[HSE06] beta-tin(II) selenide, +3% biaxial strain in the (001) plane, other dimensions held: calculated smallest direct gap = 0.883 eV, hole mass (harmonic mean over directions) = 0.126 m_e [observed: unstrained SnSe (orthorhombic, Pnma): smallest direct gap = 1.2 eV (300 K), hole mass = 0.15 m_e (density-of-states)]